binary-encounter-Bethe (BEB) theory on G0W0 levels//ωB97X-D3(BJ) gives gaseous GeHMe2Cl (name: chlorodimethylgermane) (remark: not checked against measurements) an electron-impact ionization rate constant (Maxwellian EEDF, T_e = 2 eV) of 2.6e-16 m³/s, an electron-impact ionization rate constant (Maxwellian EEDF, T_e = 3 eV) of 2.5e-15 m³/s, an electron-impact ionization rate constant (Maxwellian EEDF, T_e = 5 eV) of 1.8e-14 m³/s and an electron-impact ionization rate constant (Maxwellian EEDF, T_e = 10 eV) of 9.7e-14 m³/s.